DFT results

bare Ru(0001) surface relative to amorphous SiO2 with 4.1 OH nm⁻², initial uptake of (1-ethyl-1,4-cyclohexadiene)(ethylbenzene)ruthenium after the inhibitor acetylacetone (enol) (100 Pa; a full layer wherever it stays), precursor gas at 10 Pa / transition-state theory on optB88-vdW//r²SCAN+rVV10 (no better than guessing on published processes) (remark: r2SCAN+rVV10 missed its lab check on sticking probabilities; first steps on ideal surfaces, not a film's selectivity; one patch of a glass that a learned potential made; the limits are for a further step that takes 1 s or no time; the reference surface relaxed to a lower form; the slab has a lower form; this approach missed its lab check on selectivity; uptake on Ru(0001) is rough; uptake on SiO2 is rough) / lower bound on log10(r_uptake on Ru(0001) / r_uptake on SiO2) at 250 °C: -17.5 / lower bound on log10(r_uptake on Ru(0001) / r_uptake on SiO2) at 350 °C: -15.3 / upper bound of log_10(r_Ru(0001)/r_SiO2), r = uptake rate, at 250 °C: -12.9 / upper bound of log_10(r_Ru(0001)/r_SiO2), r = uptake rate, at 350 °C: -9.4